First-principles data

* Ge (#227), decohesion at a (111) layer of tin atoms substituting for germanium, Γ_Sn = 1.79 nm⁻² (1 per 4 primitive 2D cells), cell charge q = 0, cleavage between atomic planes spaced by 2.46 Å, pre-cleavage state with Sn in the host: r2SCAN (remark: estimated from the stress that remains) expansion normal to the sheet 0.12 Å
* Ir (#225), brittle cleavage on a (111) plane containing an interstitial hydrogen layer, 15.63 H atoms/nm² (1 per primitive in-plane cell), charge-neutral supercell, cleavage plane between atomic layers 2.22 Å apart, H in the crystal prior to cleavage: r2SCAN (remark: estimated from the stress that remains) expansion normal to the sheet 0.32 Å